First-principles data

DFT (PBEsol) gives Bi on the Sn site (site 3 of 4) in monoclinic Si2 Sn1 (space group Pm, no. 6) (substituted fraction x = 1/8) a calculated gap between filled and empty levels of 0.000 eV.